formula  space group  system  functional  result  experimental value
triclinic Cu₂SnBr₆  P1̄  -  r2SCAN+rVV10  ρ 5.03 g/cm3; energy above the convex hull of competing phases 13 meV per atom  -
tetragonal Rb₅Te₃  I4/m  -  r2SCAN+rVV10  ρ 4.03 g/cm3; energy above the convex hull of competing phases -19 meV per atom; cohesive energy (E_coh) 2.63 eV/atom  -
LaRu2Si2  I4/mmm  -  r²SCAN  ρ 7.38 g/cm3; energy above the convex hull of competing phases -106 meV per atom; cohesive energy (E_coh) 6.12 eV/atom; DOS(EF) 0.37 per eV per atom  -
Cu2MnTe2  P-3m1  -  r2SCAN+rVV10  ρ 6.33 g/cm3; cohesive energy (E_coh) 3.57 eV/atom; DOS(EF) 0.042 per eV per atom  -
LuNi2B2  I4/mmm  no spin  r²SCAN  ρ 9.73 g/cm3; cohesive energy (E_coh) 5.75 eV/atom; DOS(EF) 0.73 per eV per atom  -
orthorhombic Sr₂C₆(CO₃)F₂  Amm2  -  r2SCAN+rVV10  ρ 3.20 g/cm3; energy above the convex hull of competing phases 108 meV per atom; cohesive energy (E_coh) 6.58 eV/atom  -
trigonal Pb₃Be₃(TeO₆)(PO₄)₂  P321  -  r2SCAN+rVV10  ρ 6.55 g/cm3; energy above the convex hull of competing phases 19 meV per atom; cohesive energy (E_coh) 5.23 eV/atom  -
MnPtO3  R-3  -  r²SCAN  ρ 8.74 g/cm3; energy above the convex hull of competing phases 238 meV per atom; cohesive energy (E_coh) 4.65 eV/atom  -
LaCuS2  Pnma  -  GGA-PBE  ρ 4.69 g/cm3; energy above the convex hull of competing phases 51 meV per atom; cohesive energy (E_coh) 4.89 eV/atom  LaCuS2 (monoclinic, P21/c): density 5.29 g/cm³ (single crystal, directly measured density)
tetragonal K₂FeF₄  I4/mmm  -  r2SCAN+U  ρ 3.11 g/cm3; energy above the convex hull of competing phases -5 meV per atom  -
orthorhombic ScTiSi  Pnma  -  GGA-PBE  ρ 3.69 g/cm3; energy above the convex hull of competing phases 59 meV per atom; cohesive energy (E_coh) 5.29 eV/atom; DOS(EF) 1.13 per eV per atom  -
cubic Ti₆Al₂H  Fm3̄m  -  r²SCAN  ρ 4.27 g/cm3; energy above the convex hull of competing phases 7 meV per atom; cohesive energy (E_coh) 4.53 eV/atom; DOS(EF) 0.58 per eV per atom  -